Simulation summary

HSE06 on r2SCAN geometries gives an O atom (bonded to 1 In and 2 Ga; 2.69 Å from the defect) at an O vacancy (charge 0; the missing O was bonded to 2 Ga and 1 Zn; nearest metals Ga at 1.6 Å, Ga at 1.7 Å, Zn at 2.6 Å, Ga at 3.3 Å and Zn at 3.5 Å) in amorphous InGaZnO4 of low density (5.24 g/cm³) (remark: such values missed their lab check; a learned potential made the glass) a ¹⁷O quadrupole coupling C_Q (eQV_zz/h) of 6.23 MHz.